{"formula": "gas-phase silylation YCp3 + SiH4 → Y(SiH3)Cp2 + CpH", "xc": "PBE0-D3(BJ)//ωB97X-D3(BJ)", "remark": "not checked against measurements", "enthalpy of reaction at 298 K [kJ mol⁻¹]": 154.2}
{"formula": "gas-phase conversion of PtF6 to Pt(CH3CH2O)F5 via protonolysis by CH3CH2OH with release of HF", "xc": "PBE0-D3(BJ)//ωB97X-D3(BJ)", "remark": "the same calculation in ωB97M-V missed its lab check on transition metals' reaction enthalpies; strong spin-orbit coupling is left out", "enthalpy of reaction at 298 K [kJ mol⁻¹]": -154.6}
{"formula": "gas-phase reaction Si(CH3)3(N(CH3)2) + PH3 → CH3N(CH3)Si(CH3)2PH2 + CH4", "xc": "PW6B95-D3(BJ)//ωB97X-D3(BJ)", "enthalpy of reaction at 298 K [kJ mol⁻¹]": -29.5}
{"formula": "CuCl + GeH4 → CuH(GeH3)Cl (gas phase, oxidative addition)", "xc": "CCSD(T)//ωB97X-D3(BJ)", "remark": "the same calculation in ωB97M-V missed its lab check on transition metals' reaction enthalpies; a large T1 diagnostic; a species has a lower, rearranged form; a species is a high-lying triplet, not what would really form", "enthalpy of reaction at 298 K [kJ mol⁻¹]": 188.5}
{"formula": "the gas-phase protolysis Ru(CH3)Cp(CO)2 + HBr → RuCpBr(CO)2 + CH4", "xc": "PBE0-D3(BJ)//ωB97X-D3(BJ)", "remark": "the same calculation in ωB97M-V missed its lab check on transition metals' reaction enthalpies", "enthalpy of reaction at 298 K [kJ mol⁻¹]": -124.5}
{"formula": "the gas-phase protolysis NiCp2 + CH3CH2OH → Ni(CH3CH2O)Cp + CpH", "xc": "r2SCAN-D4//ωB97X-D3(BJ)", "remark": "the same calculation in ωB97M-V missed its lab check on transition metals' reaction enthalpies", "enthalpy of reaction at 298 K [kJ mol⁻¹]": 91.9}
{"formula": "gas-phase protolysis Pt(MeCp)(CH3)3 + (CH3)2NNH2 → Pt(CH3N(CH3)NH)(MeCp)(CH3)2 + CH4", "xc": "PBE0-D3(BJ)//ωB97X-D3(BJ)", "remark": "the same calculation in ωB97M-V missed its lab check on transition metals' reaction enthalpies", "enthalpy of reaction at 298 K [kJ mol⁻¹]": 4.7}
{"formula": "gas-phase oxidative addition Ir(MeCp) + GeH4 → IrH(GeH3)(MeCp)", "xc": "r2SCAN-D4//ωB97X-D3(BJ)", "remark": "the same calculation in ωB97M-V missed its lab check on transition metals' reaction enthalpies; strong spin-orbit coupling is left out", "enthalpy of reaction at 298 K [kJ mol⁻¹]": -307.9}